An O atom (bonded to 1 Zn at 1.99 Å and 2 In at 2.04 Å; 3.5 Å from the defect's centre; 1.2 Å into the amorphous InGaZnO4 from the interface) at an O vacancy with added H (charge +1; 1.3 Å into the amorphous SiO2 from the interface) in a stack of amorphous SiO2 film on amorphous InGaZnO4 was studied in HSE06 ΔSCF (remark: atoms' shifts narrowly missed their lab check; one small model of the interface; includes a wider rearrangement of the stack; atoms move off their sites; the passivant doesn't stay bonded at the defect; a lower structure may be missing), where its O 1s chemical shift from the average binding energy in the bulk-like region of the amorphous InGaZnO4 in the absence of the defect equals -0.06 eV.

Within PBEsol, a single Ru adatom at a type-A step edge (square microfacet) of Ru(0001) with every third edge atom replaced by Sb (remark: the same calculation in r2SCAN+rVV10 missed its lab check on barriers; the adatom is metastable, as it's lower once it enters or rearranges the surface; a lower route may have been missed; functionals disagree on its spin; the added element's arrangement is assumed) is found to have an activation energy for adatom hopping on the upper terrace of 0.750 eV.

V_C near the interface of SiO2 on the polar faces of 4H-SiC, model 3 (in 4H-SiC, 6.4 Å from Si-face SiO2/4H-SiC(0001) interface 1, site coordinated by 4 Si) was studied in r2SCAN (remark: one site in one model; the same calculation in HSE06 missed its lab check), where its effective correlation energy U (negative for negative-U behavior), charge state +1 equals 0.22 eV, its effective correlation energy U (negative for negative-U behavior), charge state 0 equals 0.92 eV and its effective correlation energy U (negative for negative-U behavior), charge state -1 equals 0.16 eV.

Within r2SCAN, S migration by the interstitial mechanism in VSi2 [P6222] (on the way S takes a site of Si and pushes that atom out) (remark: not checked against measurements; an unconverged hop may be higher; reaching this path from the most stable site may cost more; by separate channels that join only at a higher energy) is found to have a diffusion barrier in the (001) plane without zero-point correction of 0.66 eV and a (001) in-plane migration barrier with zero-point correction of 0.65 eV.